Simulation summary

At the MACE-MPA-0+D3(BJ) (machine-learned potential) level, Ca3SiSe [Imma] (-3% equibiaxial strain in (001)) shows a strain energy of 7.761 meV per atom and a mean in-plane normal stress in the tension-positive convention of -1.528 GPa. According to CHGNet 0.3.0+D3(BJ) (machine-learned potential), monoclinic GaAlO3 [C2/m] (+1.6% uniaxial strain along [100], other dimensions held) has a strain energy of 1.461 meV per atom and a uniaxial stress (tension positive) of 2.863 GPa. According to MACE-MPA-0 (machine-learned potential), GdSeS [P4/nmm] (applied [100]–[001] shear of +2.25%) has a strain energy of 1.287 meV per atom and a τ_shear of 0.842 GPa. At the MACE-MPA-0+D3(BJ) (machine-learned potential) level, Sc3In2N5 [I4/mmm] (+3% biaxial strain in the (001) plane) shows a strain energy of 23.34 meV per atom and a mean in-plane normal stress in the tension-positive convention of 9.939 GPa. At the DFT (LDA) level, BaTl2 [P6_3/mmc] (+1.5% equibiaxial strain in (0001)) shows a strain energy of 4.000 meV per atom and a mean in-plane normal stress in the tension-positive convention of 1.293 GPa. At the PET-OMat-S (machine-learned potential) level, rhombohedral antimony [R-3m] (-1% equibiaxial strain in (10-10)) shows a strain energy of 0.964 meV per atom and a mean in-plane normal stress in the tension-positive convention of -0.493 GPa. According to PET-OMat-S (machine-learned potential), ScGaZnO4 [R3m] (-4.5% [11-20] uniaxial strain, lateral dimensions fixed) has a strain energy of 20.14 meV per atom and a uniaxial stress (tension positive) of -12.72 GPa. At the DFT-PBEsol level, Sc2In3GaN6 [Cm] (+2.4% biaxial strain in the (001) plane, other dimensions held) (remark: doubtful) shows a strain energy of 17.19 meV per atom.